[r2SCAN+rVV10] 3-atom Rh cluster on H-covered Si(100)-(2×1), each dimer atom bearing one H, best structure found, including reacted configurations (remark: this method missed its lab check; an atom lies within the surface; it reacts with the surface, and a lower structure may well be missing): cluster binding energy per atom vs. separated adatoms on the surface (positive = bound) = 0.58 eV, formation energy per atom with respect to bulk metal = 0.44 eV, energy released per atom on forming the adsorbed cluster from free gas-phase atoms (positive if exothermic) = 5.35 eV
[r2SCAN+rVV10] Au_5/hydroxylated α-Al2O3(0001) with 15.3 μ-OH per nm², minimum-energy configuration found, non-reacted with the surface (remark: this method missed its lab check; a larger cell may hold a lower, longer shape): cluster binding energy per atom vs. separated adatoms on the surface (positive = bound) = 1.26 eV, E_detach (one atom to an isolated adatom) = 1.08 eV, formation energy per atom with respect to bulk metal = 1.54 eV, energy released per atom on forming the adsorbed cluster from free gas-phase atoms (positive if exothermic) = 2.28 eV, dissociation energy into adsorbed 3-atom and 2-atom clusters = 1.23 eV
[RPBE] 3-atom W cluster on the bare TaC(100) surface, minimum-energy configuration found, non-reacted with the surface (remark: the same calculation in r2SCAN+rVV10 missed its lab check): cluster binding energy per atom vs. separated adatoms on the surface (positive = bound) = 1.46 eV, E_detach (one atom to an isolated adatom) = 2.00 eV, formation energy per atom with respect to bulk metal = 2.33 eV, energy released per atom on forming the adsorbed cluster from free gas-phase atoms (positive if exothermic) = 5.33 eV
[GGA-PBEsol] a 5-atom Mo cluster on TiN(111), with a full layer of O in the places of the next N, and H on one O in three, lowest form found, unreacted with the surface (remark: the same calculation in r2SCAN+rVV10 missed its lab check; rests on an intact structure that is metastable against reacting with the surface; an idealized termination): cluster binding energy per atom vs. separated adatoms on the surface (positive = bound) = 1.69 eV, E_detach (one atom to an isolated adatom) = 3.14 eV, formation energy per atom with respect to bulk metal = 2.86 eV, energy released per atom on forming the adsorbed cluster from free gas-phase atoms (positive if exothermic) = 4.26 eV, dissociation energy into adsorbed 3-atom and 2-atom clusters = 4.07 eV